First-principles data

HISS gives interstitial H near the monoclinic HfO2(001)/amorphous SiO2 interface (inside the monoclinic HfO2 layer, 2.3 Å away from interface 2, 1-fold coordinated by O at charge +1 and 2-fold by Hf at charge -1) (remark: one site in one model; one charge is only metastable; its depth differs with its charge; the same calculation in HSE06 missed its lab check) a transition level above valence band of monoclinic HfO2 (+1/0) of 7.20 eV.